DFT results

Ti2Li2Ge2O9 (P-3c1) by r²SCAN → heat of formation -2.47 eV atom⁻¹
CrGaSiO5 (Pnma) by r²SCAN → heat of formation -2.52 eV atom⁻¹
Sn2KCsO3 (R-3m) by r2SCAN+rVV10 → heat of formation -1.59 eV atom⁻¹
CdB4O7 (Pmn21) by r²SCAN → heat of formation -2.37 eV atom⁻¹
B1 CdS by r²SCAN → heat of formation -0.73 eV atom⁻¹; vs experiment: CdS (α (hexagonal), P63mc): formation enthalpy -162 kJ/mol (298 K)
W3Te2Se4 (Cm) by r²SCAN → heat of formation -0.43 eV atom⁻¹
N4H16Rb4NaCd6InF24 (P-1) by r2SCAN+rVV10 → heat of formation -1.98 eV atom⁻¹
MoHf4C5 (I4/m) by r²SCAN → heat of formation -0.84 eV atom⁻¹
Ga3Pt2Ge (Pn-3m) by r²SCAN → heat of formation -0.55 eV atom⁻¹
ZnLi2SiTeSe3 (Pmn21) by r2SCAN+rVV10 → heat of formation -0.85 eV atom⁻¹
Mg3Co2Sc2O8 (C2/m) by HSE06 → heat of formation -2.65 eV atom⁻¹
Ti3NiO8 (Cmmm) by r2SCAN+U → heat of formation -2.58 eV atom⁻¹
Zr3Sc3Bi2N4 (Pnnm) by r²SCAN → heat of formation -1.43 eV atom⁻¹
Fe4CoSn4 (I4/m) by r²SCAN → heat of formation 0.20 eV atom⁻¹
In4IrLa12 (Im-3m), nonmagnetic calculation by r²SCAN → heat of formation -0.43 eV atom⁻¹
Na3SbO3 (I-43m) by r²SCAN → heat of formation -1.70 eV atom⁻¹
BaSc5Ru4 (P4/nmm) by GGA-PBEsol → heat of formation -0.41 eV atom⁻¹
AgK2 (P-3m1) by r2SCAN+rVV10 → heat of formation 0.20 eV atom⁻¹
BeSr2As2 (P42/mcm) by r2SCAN+rVV10 → heat of formation -1.06 eV atom⁻¹
CoMnSc (Cmcm) by r²SCAN → heat of formation -0.22 eV atom⁻¹
Zr4Ge3As4Te (Pmm2) by r²SCAN → heat of formation -0.86 eV atom⁻¹
Cu2YBa2Si2 (R-3m) by rev-vdW-DF2 → heat of formation -0.47 eV atom⁻¹
Zr4Hg2N3 (R-3m) by GGA-PBEsol → heat of formation -1.36 eV atom⁻¹
Hf13Li5N16 (P2/m) by r²SCAN → heat of formation -1.71 eV atom⁻¹
IrAsS (Pca21) by r²SCAN → heat of formation -0.71 eV atom⁻¹
TiAl4O8 (C2/m) by r²SCAN → heat of formation -3.29 eV atom⁻¹
WHfSe4Cl2 (C2) by r2SCAN+rVV10 → heat of formation -1.17 eV atom⁻¹
MoScSi62 (R3m) by r²SCAN → heat of formation 0.04 eV atom⁻¹
Ba7LaO8 (Fm-3m) by r2SCAN+rVV10 → heat of formation -2.88 eV atom⁻¹
BAs (R3m) by HSE06+D3 → heat of formation -0.13 eV atom⁻¹
CsPt4Ge3 (Cmcm) by r²SCAN → heat of formation -0.30 eV atom⁻¹
YAsTe (Pnma) by r2SCAN+rVV10 → heat of formation -1.39 eV atom⁻¹